Simulation summary

Calculations on a Ce_Al center in GaAl3P4 in P-43m, #215 (an ordered alloy, in the growth that favours it most, with chemical potentials relative to the elements of -2.51 eV for Ce and -0.44 eV for Al) with r2SCAN with HSE06 band edges (remark: not checked against measurements) yield a formation energy with Fermi level at valence band top (charge +1) of 2.25 eV, a formation energy with Fermi level at valence band top (charge 0) of 2.90 eV, a formation energy with Fermi level at valence band top (charge -1) of 5.51 eV, a formation energy with Fermi level at valence band top (charge -2) of 8.38 eV and a formation energy with Fermi level in mid gap of 2.90 eV.
With r2SCAN with HSE06 band edges, we obtain for a Cd_Si center in zirconium silicate in I41/amd, #141 (in the growth that favours it most, with chemical potentials relative to the elements of -1.51 eV for Cd and -7.11 eV for Si) (remark: not converged with the cell's size; not checked against measurements) a formation energy with Fermi level at valence band top (charge +2) of 3.11 eV, a formation energy with Fermi level at valence band top (charge +1) of 3.99 eV, a formation energy with Fermi level at valence band top (charge 0) of 6.13 eV, a formation energy with Fermi level at valence band top (charge -1) of 7.67 eV, a formation energy with Fermi level at valence band top (charge -2) of 9.83 eV and a formation energy with Fermi level in mid gap of 3.38 eV.